Calculated properties

one fluorine atom introduced into the amorphous Ta2N structure, averaged over structural models / DFT-r2SCAN (remark: not checked against measurements; a cell of the glass isn't fully settled; the settled glass's own saddles weren't calculated, which makes the barrier unsure; a most stable site has a host atom moved to another place, and a lower one may have been missed; a site's energy may be too low, if the glass itself settled; a learned potential made the glass) / ZPE contribution to the diffusion activation energy: 0.00 eV